reactant complex of the gas-phase silylation Ti(N(CH3)2)4 + SiH2Cl2 → Ti(N(CH3)2)3(SiHCl2) + HN(CH3)2, multiplicity: singlet
functional: r²SCAN-D4//ωB97X-D3(BJ)
remark: not checked against measurements
ΔH(298 K) relative to separated reactants: -22.0 kJ mol⁻¹

N vacancy with added H near the Si₃N₄/Si(001) interface, distance from interface 1 into the amorphous Si₃N₄: 2.1 Å
functional: HISS
remark: one site in one model; one charge is only metastable; the passivant doesn't stay bonded at the defect; includes a wider rearrangement of the stack; the defect moves or rebonds away from this site; the same calculation in HSE06 missed its lab check
defect level (+2/0) above EV of silicon: -0.53 eV